Calculated properties

- otherwise H-terminated Si(110), band of the bend of SiH bonded to Ge and two Si (2 modes per cell) at the reacting site after the step Si2H6(g) → Si2H5* + H* (at two bonded surface atoms (bare Ge and bare Ge)), 1.3 nm² supercell: r2SCAN+rVV10 (remark: not checked against measurements; this method's intensities are noisy on Si and Ge, and weak ones by twofold or more; the product may have lower forms) IR intensity per cell from the dynamic dipole normal to the surface 1.2 km/mol
- hydroxylated alpha-Al2O3 (0001) carrying 15.3 × 10¹⁴ bridging OH/cm², band of the torsion of OH bonded to Mo (mixed with the bend of OH bonded to two Al; one mode per cell) at the reacting site after the step O-MoF5* + H2O → O-MoF4(OH)* + HF (earlier: MoF6 binds at O-H and loses F as HF), 1.4 nm² supercell: DFT (PBEsol) (remark: not checked against measurements; the product may have lower forms; less sure, as it couples to atoms that were held; rough, from few k-points) total in-plane IR intensity per cell (both components added) 64 km/mol
- α-cristobalite SiO2(101) with 4.9 single silanols per nm², band of the O-H stretch of hydrogen-bonded OH bonded to Si (one mode per cell) at the reacting site after the step O-H* + InMe3 → O-InMe2* + CH4, 1.6 nm² cell: r2SCAN+rVV10 (remark: not checked against measurements; the product may have lower forms) IR intensity per cell from the dynamic dipole normal to the surface 6.5 km/mol
- HfO2(001) (monoclinic, hydroxylated, 7.6 bridging OH/nm²), band of the antisymmetric Hf-O stretch of O bonded to three Hf (mixed with the bend of OH bonded to three Hf; skeletal bend at Hf bonded to six O; the highest in wavenumber of 3 such; one mode per cell) at the reacting site after the step O-H* + HfCl4 → O-HfCl3* + HCl, 1.1 nm² supercell: DFT (PBEsol) (remark: not checked against measurements; the product may have lower forms) IR intensity per cell from the dynamic dipole normal to the surface 78 km/mol
- NH2/NH-terminated β-Si3N4(0001) (6.0 NH2 nm⁻², 6.0 NH nm⁻²), band of the antisymmetric deformation of CH3 bonded to Si (4 modes per cell) at the reacting site after the step N-H* + SiMe2(NMe2)2 → N-SiMe2(NMe2)* + HNMe2, 1.5 nm² supercell: r2SCAN+rVV10 (remark: not checked against measurements; the product may have lower forms) IR intensity per cell from the dynamic dipole normal to the surface 4.2 km/mol
- hydroxylated bixbyite-type In2O3(111) (3.4 bridging OH nm⁻²), band of the bend of OH bonded to Hf and In (the higher in wavenumber of 2 such; one mode per cell) at the reacting site after the step O-H* + HfCl4 → O-HfCl3* + HCl, 1.8 nm² supercell: DFT (PBEsol) (remark: not checked against measurements; the product may have lower forms) IR intensity per cell from the dynamic dipole normal to the surface 90 km/mol
- Ge(100)-(2×1), with one OH and one H on each dimer, and every OH on the same side of the row, band of the antisymmetric C-H stretch of CH3 bonded to N (the lower in wavenumber of 2 such; 9 modes per cell) at the reacting site after the step O-H* + Hf(NMe2)4 → O-Hf(NMe2)3* + HNMe2, 1.3 nm² cell: r2SCAN+rVV10 (remark: not checked against measurements; this method's intensities are noisy on Si and Ge, and weak ones by twofold or more; the product may have lower forms) IR intensity per cell from the dynamic dipole normal to the surface 76 km/mol
- adsorbate-free Ru(0001), band of the symmetric Ru-C stretch of CH3 bonded to three Ru (mixed with the skeletal bend at Ru bonded to C and 9 Ru; one mode per cell) at the reacting site before the step Me* + H* → CH4 (earlier: CH4 dissociates at a bond to H), 1.0 nm² supercell: DFT (PBEsol) (remark: not checked against measurements) IR intensity per cell from the dynamic dipole normal to the surface 0.0 km/mol
- hydroxylated (10-10) face of wurtzite-phase ZnO with singly coordinated OH at 3.0 nm⁻², bridging OH at 3.0 nm⁻² and molecular H2O at 3.0 nm⁻², band of the O-H stretch of OH bonded to Zn (4 modes per cell), 1.3 nm² supercell: r2SCAN+rVV10 (remark: not checked against measurements) IR intensity per cell from the dynamic dipole normal to the surface 44 km/mol
- OH-terminated 4H-SiC(0001) (one OH per surface Si atom), band of the Si-O stretch of OH bonded to Si (mixed with the motion of the slab's own bonds; 2 modes per cell) at the reacting site before the step O-H* + SiMe3(NMe2) → O-SiMe3* + HNMe2, 1.0 nm² supercell: rev-vdW-DF2 (remark: not checked against measurements; an idealized termination) IR intensity per cell from the dynamic dipole normal to the surface 61 km/mol